FeTiLa2O6 [No. 123] by DFT-PBEsol -> net magnetic moment μ 0.15 μB/atom